{"formula": "As2InSe6", "sg": "C2/c", "xc": "r2SCAN+rVV10", "formation enthalpy [eV per atom]": -0.15}
{"formula": "Hf7TiO16", "sg": "P1", "case": "temperature: 300", "xc": "Boltzmann equation in the hybrid HSE06", "mean phonon thermal conductivity at 300 K from Boltzmann transport with the HSE06 hybrid functional [W/(m·K)]": 3.51, "LTC in the most thermally resistive direction at 300 K from the phonon Boltzmann equation at the HSE06 level [W/(m·K)]": 2.98, "κ_ph anisotropy ratio (max/min, 300 K, HSE06-BTE)": 1.36, "mean relative phonon linewidth at 300 K (BTE, HSE06) [%]": 2.50, "relative weight of the Wigner coherence term in κ_lat at 300 K (BTE with the HSE06 hybrid functional) [%]": 18.00}
{"formula": "CuGe4Hf2(171)", "sg": "Cmcm", "xc": "r²SCAN", "γ_surf [J m⁻²]": 1.42}
{"formula": "Al2InPd5", "sg": "I4/mmm", "xc": "r²SCAN", "√⟨v_F²⟩ [10⁵ m/s]": 7.73, "Drude plasma frequency for E ∥ a [eV]": 5.67, "b-axis plasma frequency [eV]": 5.67, "plasma energy along the c direction [eV]": 6.71}
{"formula": "Ge2Mg2P3Sb(001)", "sg": "C2", "xc": "r²SCAN", "VBM depth below vacuum [eV]": 4.60}
{"formula": "BiLiO6Si2", "sg": "C2/c", "xc": "r²SCAN", "volume per atom [Å³ per atom]": 11.6}
{"formula": "As2Rb2Sn", "sg": "Ibam", "xc": "r2SCAN+rVV10", "Debye velocity v_D [km s⁻¹]": 1.43, "maximum speed of sound in any direction [km s⁻¹]": 3.64, "min. single-crystal sound speed (all directions) [km s⁻¹]": 0.62, "acoustic impedance Z (polycrystal) [MRayl]": 11.2, "Cahill–Watson–Pohl κ_L,min at T = 300 K [W/(m·K)]": 0.27}
{"formula": "Ga2S4Sr", "sg": "Cccm", "xc": "r²SCAN", "formation enthalpy [eV per atom]": -1.36}
{"formula": "Cu3O14V4Zn", "sg": "P1", "xc": "r2SCAN+U with independent particles and r2SCAN+U's gap", "spread in the absorption edge across light polarizations [eV]": 0.09, "ion-clamped dielectric constant within the independent-particle approximation (IPA)": 4.99, "α at λ = 589 nm [per μm]": 0.00, "photovoltaic efficiency limit for an absorber thickness of 50 nm [%]": 6.8}
{"formula": "LiPbInO4", "sg": "Imma", "xc": "HSE06", "net magnetic moment μ [Bohr magnetons per atom]": 0.00}
{"formula": "AsMgPSi", "sg": "Cc", "case": "temperature: 600, bands: hse06, carriers: electrons, doping: 19", "xc": "AMSET without the carriers' screening of phonons (r2SCAN's bands fitted to HSE06's, with spin-orbit coupling)", "μ_e (AMSET, 600 K) [cm²/Vs]": 110, "AMSET-calculated n-type mobility at 600 K along the axis with the second-highest mobility [cm²/Vs]": 108, "Fröhlich scattering fraction for electrons in the impurity-free crystal at 600 K [%]": 94, "Fröhlich scattering rate for electrons in the pristine material at 600 K [per ps]": 41.4, "AMSET-calculated mobility at 600 K for an electron concentration of 10¹⁹ cm⁻³ [cm²/Vs]": 73, "electron conductivity σ_n at 600 K (10¹⁹ electrons/cm³, AMSET) [S/cm]": 117}
{"formula": "S2Sc3Si(103)", "sg": "Immm", "xc": "r²SCAN", "work function Φ [eV]": 3.42}
{"formula": "alpha-SiZr", "sg": "Pnma", "xc": "isotropic Eliashberg theory in r2SCAN", "isotropic Migdal–Eliashberg critical temperature [K]": 0.0}
{"formula": "Sc2SiS", "sg": "Cmcm", "xc": "r²SCAN", "remark": "without scattering by electrons; metallic, and in good metals electrons carry most of the heat; the lattice part leaves out scattering by electrons, so may be too high", "electronic thermal conductivity from the Wiedemann–Franz law at 300 K [W/(m·K)]": 19.00, "κ_ph,a (300 K, r2SCAN BTE) [W/(m·K)]": 18.96, "component of the lattice thermal conductivity tensor along b at 300 K (DFT-r2SCAN, BTE) [W/(m·K)]": 9.89, "κ_ph ∥ c (300 K, BTE, r2SCAN) [W/(m·K)]": 20.30, "average LTC at 300 K excluding isotope scattering, from r2SCAN Boltzmann transport calculations [W/(m·K)]": 16.56, "phonon thermal conductivity κ_ph in the direction where it is highest, from the Boltzmann equation with r2SCAN at 300 K [W/(m·K)]": 20.30}
{"formula": "RhSSb", "sg": "P2_13", "xc": "r2SCAN+rVV10", "formation enthalpy [eV per atom]": -0.69}
{"formula": "Ca3HgO4", "sg": "Pmmn", "xc": "the Bethe-Salpeter equation for an X-ray absorption spectrum (on r2SCAN's bands)", "remark": "at one of O's 3 sites", "BSE absorption cross-section at the first O K-edge peak [Mb]": 1.01}
{"formula": "Ga2MnSe4", "sg": "I-4", "xc": "r2SCAN, with HSE06's ε∞", "static dielectric constant": 9.0}
{"formula": "AgGaS4Zn2", "sg": "Pmn2_1", "xc": "HISS", "computed E_g (HISS) [eV]": 3.40, "offset of the lowest direct gap above the band gap calculated with HISS [eV]": 0.00}
{"formula": "BaLi2Pt", "sg": "R3m", "xc": "r²SCAN", "formation enthalpy [eV per atom]": -0.46}
{"formula": "Bi4ThY3(010)", "sg": "Cmmm", "xc": "r²SCAN", "γ_surf [J m⁻²]": 0.56}
{"formula": "Sc3Ga5O12", "sg": "Ia-3d", "xc": "r²SCAN", "clamped-ion dielectric permittivity ε(∞)": 4.18, "min ω_opt(Γ) [cm⁻¹]": 86, "highest Γ-point phonon frequency including LO–TO splitting [cm⁻¹]": 795}
{"formula": "Ca5In2Sb6", "sg": "Pbam", "measured": "optical gap = 0.64 eV (Ca5Ga2As6 type, optical absorption)", "xc": "HSE06", "computed band-gap energy [eV]": 0.63}
{"formula": "GePN3", "sg": "P21", "xc": "r²SCAN", "bulk modulus K [GPa]": 121}
{"formula": "Mg2TeSe", "sg": "P-4m2", "xc": "r²SCAN", "bulk modulus K [GPa]": 43}
{"formula": "Cu2BeGeS4", "sg": "I-42m", "xc": "HSE06", "computed band-gap energy [eV]": 1.53}
{"formula": "NiScSi", "sg": "Pnma", "xc": "r²SCAN", "average interband ε_2 from 800 to 2500 nm": 24.8, "volume-normalized absorption cross-section of a small spherical particle in water, averaged over λ = 700–1350 nm [μm² per μm³]": 6.7, "volume-normalized absorption cross-section of a small spherical particle in water, averaged over λ = 400–700 nm [μm² per μm³]": 15.5}
{"formula": "AlDyFe2(10-10)", "sg": "P-3m1", "xc": "r²SCAN", "work function Φ [eV]": 3.37}
{"formula": "CuZn2AlS4", "sg": "I-42m", "xc": "r²SCAN", "remark": "without LO-TO splitting", "highest optical phonon frequency at Γ [cm⁻¹]": 437}
{"formula": "antifluorite Mg2Si", "measured": "thermal conductivity = 7.91 W/(m K)", "xc": "Boltzmann equation in the hybrid HSE06", "relative weight of the Wigner coherence term in κ_lat at 300 K (BTE with the HSE06 hybrid functional) [%]": 1.22, "κ_ph anisotropy ratio (max/min, 300 K, HSE06-BTE)": 1.00, "LTC in the most thermally resistive direction at 300 K from the phonon Boltzmann equation at the HSE06 level [W/(m·K)]": 11.63, "mean relative phonon linewidth at 300 K (BTE, HSE06) [%]": 1.54, "directionally averaged HSE06 κ_L at 300 K [W/(m·K)]": 11.63}
{"formula": "CoGe3Pr(100)", "sg": "I4mm", "case": "non-spin-polarized", "xc": "r²SCAN", "work function Φ [eV]": 4.07}
{"formula": "CHf2Pb MAX phase", "xc": "r²SCAN", "volume per atom [Å³ per atom]": 17.9}
{"formula": "BaIn6Zn", "sg": "P4/mmm", "xc": "r²SCAN", "net magnetic moment μ [Bohr magnetons per atom]": 0.00}